We ran PBE+U on BiMnBO4 [Cmce, orthorhombic] and found that its total magnetic moment per atom is 0.00 μB per atom.

We ran HSE06 on CuAgCr2Ti2S8 [Imm2] (+3% uniaxial strain along [100]) and found that its total magnetic moment per atom is 0.43 μB per atom.